According to r2SCAN, Hg4SeS3 (310) (C2) has a surface energy of 0.2 J m⁻². According to r2SCAN, NaPd2S3 (0001) (P-3m1) has a surface energy of 0.2 J m⁻².